Simulation summary

| Compound | Space group | System | Method | Result |
|---|---|---|---|---|
| orthorhombic Cu₃Ge | - | - | HSE06 | electronic DOS in a window of about ±0.2 eV centered on the Fermi energy 0.204 states/eV per atom |
| orthorhombic Sc₃Ru₂Ni | Cmmm, no. 65 | - | r2SCAN | electronic DOS in a window of about ±0.2 eV centered on the Fermi energy 0.444 states/eV per atom; intraband plasma frequency ωp (isotropic average) 5.221 eV; ρ × λ (directional average) 11.74 10⁻¹⁶ Ω m² |
| tetragonal Zr₅TiSn₂ | I4/mmm, no. 139 | [001]–[110] shear strain: +4.5% | r2SCAN | electronic DOS in a window of about ±0.2 eV centered on the Fermi energy 1.134 states/eV per atom; E_strained − E_unstrained 10.95 meV atom⁻¹; stress in shear 3.562 GPa |
| tetragonal Cu₃Al | I4/mmm, no. 139 | - | LDA | electronic DOS in a window of about ±0.2 eV centered on the Fermi energy 0.301 states/eV per atom; mean Fermi speed 9.590 10⁵ m/s |